Calculated properties

Zr2Co2Sn (space group P4/mbm), (100) surface, 10.6 Å film by r2SCAN+rVV10 → work function 3.50 eV
Al₆GaAg₂(100) surface (space group C2/m, No. 12), t_film = 8.5 Å by WC → work function 4.08 eV
AlNi₂Ta, (110)-oriented film, ca. 13 Å thick, outermost nickel exchanged for cobalt by DFT-PBEsol → work function 4.55 eV
Cu₃Ba₂O₅(010) surface (space group Immm, No. 71), t_film = 5.9 Å by DFT-r2SCAN → work function 3.80 eV
Al₂WV₃C₂(112̄0) surface (space group P3m1, No. 156), t_film = 7.3 Å by DFT-r2SCAN → work function 3.94 eV
Rh₂HoB₂C(100) surface (space group I4/mmm, No. 139), t_film = 3.7 Å by DFT-r2SCAN (remark: not the ground state) → work function 4.07 eV
Al₄Ni₂PtRu(110) surface (space group P4mm, No. 99), t_film = 10.6 Å by optB86b-vdW → work function 4.93 eV
WNb₄Si₃(100) surface (space group I4/mcm, No. 140), t_film = 9.9 Å by DFT-r2SCAN → work function 4.25 eV
BaMgAu2Zn, (100) film, about 9 Å thick, with Pd for the outermost Au by DFT-PBEsol → work function 3.32 eV
WVNbTa, (110)-oriented film, ~11 Å thick by SCAN+rVV10 → work function 4.84 eV
TiCo3, (0001) film, about 8 Å thick, with Pt for the outermost Ti by PBEsol+SOC (remark: doubtful) → work function 5.13 eV
PtIrBa₆(112̄0) surface (space group R3̄, No. 148), t_film = 11.4 Å by TASK → work function 1.58 eV